Calculated properties

## a-HfO$_{2}$ with OH coverage of 6.7 nm⁻², F atom (bonded to Si, and to Hf of the surface) of intact adsorbed SiMe3F, surface concentration Γ = 0.84 nm⁻²
r²SCAN ΔSCF on r²SCAN+rVV10 geometries results
remark: not checked against measurements; one small patch, and a learned potential made the glass
core-level F 1s binding-energy shift (relative to F bonded to Si in gaseous SiMe3F): -0.26 eV
initial-state part of the F 1s shift (relative to F bonded to Si in gaseous SiMe3F): 1.27 eV
final-state (screening) part of the F 1s shift (relative to F bonded to Si in gaseous SiMe3F): -1.53 eV

## bare β-Si$_{3}$N$_{4}$ (0001) surface, F atom (in CHF; bonded to C) of reacted CHF3 (split into CHF (on N) and 2 × F (on Si)), surface concentration Γ = 0.67 nm⁻²
r²SCAN ΔSCF on r²SCAN+rVV10 geometries results
remark: not checked against measurements; the surface is metastable, as it has a lower form; other products may be lower; less sure, as electrons probably drifted into a level that the hole pulls down
F 1s BE shift (reference: F attached to C in CHF$_{3}$ vapor): -0.71 eV
screening contribution to the F 1s binding energy shift with respect to F bound to C in gaseous CHF$_{3}$: -2.22 eV